First-principles data

Within r²SCAN+D3(BJ), SnF2Br2 in Cmmm, orthorhombic (+1.2% biaxial strain in the (010) plane) is found to have a lowest optical phonon frequency at Γ (imaginary shown as negative) of 57.44 cm-1.